Computed values

When the reaction O(surface) + 2 HBr(g) → 2 Br(surface) + H2O(g) on initially clean m-WO3(001) after O → 2 Br exchange at 2.8 O sites per nm² (surface unit cell of 1.08 nm²) is calculated with RPBE//r²SCAN+rVV10 (remark: not checked against measurements), the mean reaction energy (from zero up to this coverage) is 0.35 eV and the mean reaction energy (from 1.8 per nm² up to this coverage) is 0.39 eV. When initially bare GaAs(110), after adsorbing 1.5 H per nm² (1.35 nm² cell) is calculated with r²SCAN+rVV10, the mean Bader charge before the modification (surface Ga bonded to 1 H of the added atoms) is 0.68 e, the mean Bader charge after the modification (surface Ga bonded to 1 H of the added atoms) is 0.86 e, the mean length of the intact back bonds to As before the modification (surface Ga bonded to 1 H of the added atoms) is 2.416 Å and the mean length of the intact back bonds to As after the modification (surface Ga bonded to 1 H of the added atoms) is 2.482 Å. We ran r2SCAN on an H interstitial defect near the HfO2–GaN(0001) interface (0.1 Å into the GaN from interface 2, the N face, (000-1), of GaN against HfO2, bonded to 1 N at charge +1, bonded to 3 Hf at charge -1, Fermi level at the VBM of GaN, against H2 molecules) (remark: one site in one model; not checked against measurements) and found that its formation energy (charge +1) is -2.04 eV. When the solute Bi on the (100) surface of Cu (Fm-3m) (unreconstructed, with the step along [011], on the vicinal (9 -1 1) surface with terraces 11.4 Å wide, one Bi per 7.6 Å of step, with Bi in place of a top-layer Cu atom at the step's foot) is calculated with PBEsol (remark: the guest largely left this site as it relaxed; converged only to about 0.04 eV), the change in the work function from the clean surface's is -0.10 eV. We ran r²SCAN with semicore states on an O atom (bonded to 1 In, 1 Ga and 1 Zn at 1.82 to 2.10 Å) in a-InGaZnO (In:Ga:Zn = 1:1:2) (melt-quench model no. 7, without defects) (remark: such values missed their lab check; a learned potential made the glass) and found that its quadrupole coupling C_Q of ¹⁷O is 4.43 MHz. We ran r²SCAN with half a core hole on an O atom (neighbours Zn at 1.97 Å (which has 3 O), Zn at 1.98 Å (4 O), Zn at 1.98 Å (3 O), Zn at 1.98 Å (4 O); 2.65 Å from the defect) at an O vacancy (charge 0; the missing O was bonded to 4 Zn; nearest metals Zn at 1.5 Å, Zn at 1.8 Å, Zn at 1.9 Å, Zn at 2.5 Å and Zn at 3.3 Å) in amorphous Ga-Zn-O with Ga:Zn = 1:5 (remark: such values missed their lab check; a learned potential made the glass) and found that its shift of the onset of the O K-edge absorption (relative to the same atom without the defect) is -0.30 eV and its shift of the centroid of the O K-edge absorption (relative to the same atom without the defect) is -0.01 eV. When Ir_Ti in a-TiN (averaged over sites) is calculated with PBEsol on r²SCAN geometries (remark: not checked against measurements; a learned potential made the glass; only 1 site gave a value; sites were chosen for an easy hop of the host's atom), the binding energy to a neighbouring Ti vacancy (positive if they attract) is 0.02 eV and the activation energy of the vacancy hop relative to Ti's own (barrier difference less binding) is -0.16 eV. We ran rev-vdW-DF2 on the band of the O-H stretch of hydrogen-bonded OH bonded to Si (the lower in wavenumber of 2 such; one mode per cell) at the reacting site before the step O-H* + SiMe3(OEt) → O-SiMe2(OEt)* + CH4 on amorphous SiO2 surface with 4.1 OH groups per nm² (1.5 nm² supercell) (remark: not checked against measurements; one small patch, and a learned potential made the glass) and found that its infrared intensity (per cell, field normal to the surface) is 0.0 km/mol. When a surface Al atom (bonded to H and 3 O; 0.6 Å above the adsorbate-free surface's top heavy atom) beside the adsorbed product of the step H2 → H* + H* (H2 dissociates at a bond to H) on bare (0001) surface of α-Al2O3 (surface coverage 0.73 nm⁻²) is calculated with HSE06 ΔSCF on r²SCAN+rVV10 geometries (remark: the product may have lower forms), the core-level Al 2p3/2 binding-energy shift (relative to the substrate's own line) is -0.58 eV. When a surface Hf atom (bonded to 6 O, and to Cl of the adsorbate; 1.3 Å below the adsorbate-free surface's top heavy atom; one of 4 alike) beside reacted GeCl4 (split into Cl3Ge (on Hf and O) and Cl (on Hf)) on clean monoclinic HfO2(-111) slab (surface coverage 0.76 nm⁻²) is calculated with r²SCAN ΔSCF on r²SCAN+rVV10 geometries (remark: its lab check passed, but had no case like this; other products may be lower; less sure for a transition metal in a compound), the core-level Hf 4f7/2 binding-energy shift (relative to the substrate's own line) is 0.11 eV, the initial-state part of the Hf 4f7/2 shift (relative to the substrate's own line) is 0.09 eV and the final-state (screening) part of the Hf 4f7/2 shift (relative to the substrate's own line) is 0.02 eV. We ran HSE06 on the complex formed by a missing silicon atom and a fluorine-for-oxygen substitution in zircon (ZrSiO4) (charge 0, spin 1/2, about Cs symmetry, nucleus: Si with 4 O at 1.62 to 1.64 Å, 4.33 Å from the atom with the most spin, mean of 2 alike) and found that its net spin on the atom (in its Voronoi cell) is 0.000 electrons. When the reaction Sc(cyclo[CCHCHCHCH])(Cp)* → Sc(Cp)* + cyclo[CCHCHCHCH]* on Sc/Si-terminated ScSi(010) (axes c < a < b) is calculated with optB88-vdW//rev-vdW-DF2 (remark: this method puts whole depositions too far uphill), the reaction energy (each species adsorbed separately) is 1.52 eV.